1. H/Si(001)-(2×1) with ε∥ = −1.5%, reaction H* + H* → H2(g) (recombinative desorption) at neighbouring atoms of two dimers in one row (Si-H and Si-H), surface cell area 2.29 nm²: rev-vdW-DF2//r2SCAN+rVV10 (remark: not checked against measurements) reaction energy (to the separated products) 2.26 eV, reaction energy (to the adsorbed products, before desorption) 2.18 eV, desorption energy of the gaseous product 0.09 eV
2. C₂H₄(ads) → 2 CH₂(ads) on CoAl(110) with Al/Co termination: rev-vdW-DF2 (remark: not checked against measurements) reaction energy (each species adsorbed separately) 0.62 eV
3. cyclo[C(CHCH₂)CHCHCHCHCH]* + * → cyclo[C(CHCH)CHCHCHCHCH]* + H* over Mo(111): rev-vdW-DF2 (remark: not checked against measurements) reaction energy (each species adsorbed separately) -0.03 eV
4. the reaction (CH3)2NNH2* → N(CH3)2* + NH2* on Cu(111): r2SCAN+rVV10//rev-vdW-DF2 (remark: not checked against measurements) reaction energy (each species adsorbed separately) -0.72 eV
5. α-AlF₃ (011̄2) surface with one additional AlF₃ unit on it, ligand transfer F* + BCl3 → Cl* + BFCl2, which hands Cl to the added Al atom (originally bonded to 5 F; already with 2 Cl in place of as many F), surface unit cell of 1.92 nm²: ωB97M-V//r2SCAN+rVV10 (remark: not checked against measurements; a state may be metastable) reaction energy (from the separated reactants to the separated products, in the surface's lowest form found) -0.22 eV
6. NH₃(a) + I(a) → NH₂(a) + HI(a) step at the silicon-terminated (011) plane of IrSi (indexed with b < a < c): r2SCAN+rVV10//rev-vdW-DF2 (remark: not checked against measurements) reaction energy (each species adsorbed separately) 1.52 eV
7. otherwise H-passivated Si(001)-2×1 surface, reaction SiH2Cl* + H* → SiH2* + HCl(g) (elimination from an adsorbed fragment; the group's Cl leaves with the other site's H) at the two atoms of one dimer (Ge-SiH2Cl and Ge-H), surface cell area 2.36 nm²: HSE06-D3(BJ)//r2SCAN+rVV10 (remark: not checked against measurements; the path's product lies well above the lowest) reaction energy (to the separated products) 2.78 eV, reaction energy (to the adsorbed products, before desorption) 2.48 eV, desorption energy of the gaseous product 0.30 eV
8. the reaction Mo(Cp)* → Mo(cyclo[CCHCHCHCH])* + H* on Si-terminated hexagonal MoSi2(10-11): RPBE//rev-vdW-DF2 (remark: this method puts whole depositions too far uphill) reaction energy (each species adsorbed separately) 0.18 eV
9. bare NiAl(110), reaction Hf(NMe2)4 → C8H23HfN4* + H* (by C-H scission; Hf(NMe2)4 = tetrakis(dimethylamido)hafnium) at a full inhibitor layer of aniline (bound by aniline → C6H6N* + ½ H2; 4.3 per nm²), less one molecule per cell,, 0.92 nm² cell: r2SCAN+rVV10 (remark: not checked against measurements; a product has no bond to the surface, and might desorb) reaction energy (from the separated reactants to the adsorbed products) 0.00 eV
10. SiF₂CH₃* dissociation to CH₃* + SiF₂* on Mo₃Si(110)-Si: rev-vdW-DF2 (remark: not checked against measurements) reaction energy (each species adsorbed separately) 0.15 eV
11. step in which adsorbed CH₃C(CH)O and adsorbed O react to give adsorbed CH₃C(C)O and adsorbed OH on Ru(101̄5): optB88-vdW//rev-vdW-DF2 (remark: not checked against measurements) reaction energy (each species adsorbed separately) -0.37 eV
12. NH₂(a) → NH(a) + H(a) on the Rh(111) facet: r2SCAN+rVV10//rev-vdW-DF2 (remark: not checked against measurements; the slab's lower magnetic state isn't used) reaction energy (each species adsorbed separately) -0.34 eV
13. bare TiN(100) slab, reaction RuO4 → RuO3* + O* at a full inhibitor layer of trimethoxy(propyl)silane (bound by Si(nPr)(OMe)3 → SiC5H13O2* + CH3O*; 1.7 per nm²), 1.78 nm² surface unit cell: r2SCAN+rVV10 (remark: not checked against measurements; other bonds change too) reaction energy (from the separated reactants to the adsorbed products) -11.92 eV
14. SiCH₃(a) → CH₃(a) + Si(a) on the Ni(111) facet: optB88-vdW//rev-vdW-DF2 (remark: not checked against measurements) reaction energy (each species adsorbed separately) 0.67 eV
15. reaction SiCl2N(C(CH3)(NCH3))(CH3)* → Me-amd* + SiCl2* on Sc/Si-terminated ScSi(010) (axes c < a < b), Me-amd: N,N'-dimethylacetamidinate: r2SCAN+rVV10//rev-vdW-DF2 (remark: not checked against measurements; the program warned about an electronic state) reaction energy (each species adsorbed separately) -0.97 eV
16. CH₃CH₂CH₂CH₂(a) → CH₃CH₂CH₂CH(a) + H(a) on the W(110) facet: optB88-vdW//rev-vdW-DF2 (remark: not checked against measurements) reaction energy (each species adsorbed separately) -0.49 eV
17. dried non-crystalline SiO₂ featuring exposed, strained Si sites and free OH groups at an areal density of 1.4 nm⁻², reaction O-H* + SiHCl3 → O-SiHCl2* + HCl, 1.45 nm² surface unit cell: HSE06-D3(BJ)//r2SCAN+rVV10 (remark: not checked against measurements; one patch of a glass that a learned potential made; the slab has a lower form) reaction energy (from the separated reactants to the adsorbed products) -0.88 eV, reaction energy (from the separated reactants to the separated products) -0.61 eV, desorption energy of the gaseous product 0.27 eV
18. *Al(CH₃)₃ + *TaI₅ → *Al(CH₃)₃I + *TaI₄ on Al-terminated Al₃Ta(110): rev-vdW-DF2 (remark: this method puts whole depositions too far uphill) reaction energy (each species adsorbed separately) -0.85 eV
19. the reaction SiClN(CH3)2* → SiN(CH3)2* + Cl* on Si-terminated ZrSi2(021) (axes c < a < b): r2SCAN+rVV10//rev-vdW-DF2 (remark: not checked against measurements) reaction energy (each species adsorbed separately) -0.86 eV
20. reaction Ti(N(CH3)2)2(Cp)* → Ti(N(CH3)2)(Cp)* + N(CH3)2* on Al-terminated Al3Ti(110): r2SCAN+rVV10//rev-vdW-DF2 (remark: this method puts whole depositions too far uphill; may include the slab's own magnetism) reaction energy (each species adsorbed separately) -0.41 eV
21. Al₃O₃N in the amorphous state, reaction Al-N + H2O → Al-OH + H-N of one molecule with one Al-N bond, search over bonds of this kind, lowest result: rev-vdW-DF2 on r2SCAN+rVV10 geometries (remark: the same calculation in r2SCAN+rVV10 missed its lab check on reaction energies; a learned potential made the glass; the search is unsure in glasses with a metal; the attacked bond doesn't fully break) reaction energy (from the free gas and the empty glass, negative if favourable) -0.99 eV
22. step in which adsorbed CH₃C(O)O and adsorbed O react to give adsorbed CH₂C(O)O and adsorbed OH on Ir(111): RPBE//rev-vdW-DF2 (remark: not checked against measurements) reaction energy (each species adsorbed separately) 1.01 eV
23. the reaction RuCl(CO)2* → Ru(CO)2* + Cl* on Ru/Si-terminated CsCl-type RuSi(110): r2SCAN+rVV10//rev-vdW-DF2 (remark: this method puts whole depositions too far uphill) reaction energy (each species adsorbed separately) 0.35 eV
24. the reaction Co(Cp)* → Co* + (Cp)* on Co/Si-terminated CoSi2(110): RPBE//rev-vdW-DF2 (remark: this method puts whole depositions too far uphill) reaction energy (each species adsorbed separately) -0.49 eV